With r²SCAN+rVV10, we obtain for Sc3Hf4N8 [C2/m] an elongation of the Wulff polyhedron of 1.03, a flatness of the Wulff construction of 1.01, a Wulff-shape surface energy Σγ_hkl A_hkl/ΣA_hkl of 1.637 J m-2, a formation energy at a particle size of 5 nm of -1.849 eV per atom and a Wadell sphericity of the Wulff polyhedron of 0.81.
With PET-MAD, on structures that it relaxed and DFT didn't, we obtain for η-Ni2OTi4(100) (remark: on the TiO side of (100), with the saddle 3.98 eV below the gas) an activation energy for dissociative chemisorption of CO(g) (ML potential energies and geometries) of 0.00 eV.
Calculations on beta-P2Zn [#14] with HSE06 hybrid DFT yield a computed minimum direct energy gap of 1.45 eV. In the lab, P2Zn (P21/c) shows a band gap of 1.6 eV (black modification (type 2), single crystal, 2 K, from D exciton series, E perpendicular to c).
With r2SCAN meta-GGA, we obtain for Hf5MnSb2 [#140] a shear modulus of 62 GPa and an elastic modulus of 158 GPa.